With r²SCAN-D4//ωB97X-D3(BJ), we obtain for the gas-phase dissociation SnCl4(NH3) → SnCl3(NH3) + Cl (remark: not checked against measurements) a bond dissociation energy at 0 K of 3.32 eV.